Simulation summary

We ran r2SCAN+rVV10 on trigonal Cd2Sb2Te5 [P-3m1, trigonal] and found that its theoretical bandgap energy is 0.00 eV.
When CaCo2S4 [Fd-3m] is calculated with r²SCAN, the enthalpy of formation is -0.82 eV atom⁻¹.
We ran PBE+D3(BJ) on rhombohedral GaSbSe2Te [R3m, rhombohedral] and found that its volume per atom is 25.6 Å³ per atom.
When monoclinic O8Si3Ti [P2/m, monoclinic] is calculated with revPBE, the average electron effective mass is 1.07 m0.
When a sheet of WSe2 (+6% uniaxial strain in its plane, at right angles to a shortest lattice vector) is calculated with GGA-PBE, the work function is 4.92 eV.
We ran PET-OMAD-S+D3(BJ) (machine-learned potential) on orthorhombic InN3Sc2 [Immm, orthorhombic] (-3% [010] uniaxial strain) and found that its volume per atom is 11.2 Å³ per atom.
We ran GGA-PBEsol on rhombohedral Au3Zn [R-3m, rhombohedral] and found that its N(E) within ~0.2 eV of EF is 0.284 states/eV per atom, its average band velocity magnitude at EF is 10.41 10⁵ m/s, its Hill-averaged shear modulus GH is 31.66 GPa, its Young's modulus (Voigt–Reuss–Hill average) is 89.09 GPa, its elastic stiffness coefficient c11 is 210.2 GPa and its elastic stiffness coefficient c12 is 141.3 GPa.
When monoclinic C4GeSi5 [Cm, monoclinic] is calculated with PET-OMat-S (machine-learned potential), the enthalpy of formation is 0.17 eV atom⁻¹.
We ran GGA-PBEsol on rhombohedral Al5Co [R-3c, rhombohedral] (remark: without LO-TO splitting) and found that its highest optical phonon frequency at Γ is 405 cm-1.
We ran PET-OMat-S (machine-learned potential) on hexagonal Fe9Re [P-6m2, hexagonal] (remark: without LO-TO splitting) and found that its highest optical phonon frequency at Γ is 262 cm-1.
We ran PET-OMAD-S (machine-learned potential) on tetragonal Bi2Pt8Te [P4/mmm, tetragonal] (under 1.5 GPa pressure) and found that its volume per atom is 18.0 Å³ per atom.
When cubic F6LiScTl2 [Fm-3m, cubic] (under 6 GPa pressure) is calculated with MACE-MPA-0 (machine-learned potential), the volume per atom is 13.8 Å³ per atom.
We ran HSE06 on MgMnO3 ilmenite (remark: not the ground state) and found that its magnetic moment is 0.60 μ_B/atom.
When rhombohedral IMg2P [R3m, rhombohedral] (in the unit cell of Mg2PBr) is calculated with PBE0@PBE, the theoretical bandgap energy is 2.73 eV.
We ran LDA on TaRuO4 [Cmmm] and found that its volume per atom is 10.7 Å³ per atom.
When rhombohedral BiFe2O6Ti [R3, rhombohedral] is calculated with PET-OMat-S (machine-learned potential) (remark: not the ground state), the lowest zone-center optical phonon frequency (negative if imaginary) is 107.4 cm-1.
We ran LDA on cubic AgAlCuNi [F-43m, cubic] and found that its N(E) within ~0.2 eV of EF is 0.397 states/eV per atom and its average band velocity magnitude at EF is 8.564 10⁵ m/s.
We ran SevenNet-l3i5 (machine-learned potential) on rhombohedral Ge3Si11 [R3m, rhombohedral] and found that its enthalpy of formation is 0.01 eV atom⁻¹.
When orthorhombic AlAs6B5 [Amm2, orthorhombic] is calculated with GFN1-xTB (tight binding), the volume per atom is 17.4 Å³ per atom.
We ran GGA-PBE on trigonal Mo2Nb [P-3m1, trigonal] (+4.5% shear, axes [1-100] and [0001]) (remark: without LO-TO splitting) and found that its highest optical phonon frequency at Γ is 239 cm-1.
When trigonal AgCu2Sb [P3m1, trigonal] is calculated with GGA-PBEsol, the N(E) within ~0.4 eV of EF is 0.374 states/eV per atom.
We ran r²SCAN on monoclinic HfN6NbZr4 [Cm, monoclinic] (ε_biax = -3% in the (001) plane) and found that its volume per atom is 11.3 Å³ per atom.
We ran PET-OMAD-S (machine-learned potential) on Sc3RuIr2P3 [Amm2] (-1% biaxial strain in the (010) plane) and found that its strain-induced change in total energy is 3.196 meV atom⁻¹ and its average in-plane stress (tensile positive) is -3.525 GPa.
When rhombohedral CHf2N3Ti2 [R3m, rhombohedral] (ε_biax = +1% in the (0001) plane) is calculated with PET-OMat-S (machine-learned potential), the volume per atom is 11.0 Å³ per atom.
When GaAl2P2As [Cm] is calculated with GGA-PBEsol (remark: doubtful), the average electron effective mass is 0.33 m0.
When Hg2TeO3 [Pma2] (at 1.5 GPa) is calculated with PBE+D3(BJ), the theoretical direct band gap is 2.013 eV.
We ran LDA+U on rhombohedral Bi2FeO6Sc [R3, rhombohedral] and found that its theoretical bandgap energy is 2.12 eV.
We ran r2SCAN+D3(BJ) on cubic silver [Im-3m, cubic] and found that its theoretical bandgap energy is 0.00 eV. As measured, Ag (phase not stated) has a band gap of 0 eV (a metal, no gap).
We ran WC on tetragonal chromium monoboride and found that its theoretical bandgap energy is 0.00 eV. Measurements on CrB (orthorhombic, Bf type, Cmcm) find a band gap of 0 eV (metallic, no gap).
When orthorhombic GaN3ScY [Imm2, orthorhombic] is calculated with r²SCAN, the theoretical bandgap energy is 1.38 eV.
When SnSi3C2Ge2 [Pm] is calculated with GGA-PBEsol, the enthalpy of formation is 0.21 eV atom⁻¹.
We ran GGA-PBEsol on orthorhombic Al2AsP [Imm2, orthorhombic] and found that its crystallographic density Dx is 3.889 g/cm³, its average nearest-neighbor distance is 2.556 Å, its lattice parameter along the a axis is 3.401 Å, its b-axis length is 3.511 Å, its c-axis length is 11.43 Å and its avg. NN distance at the Al site (6 neighbors) is 2.608 Å.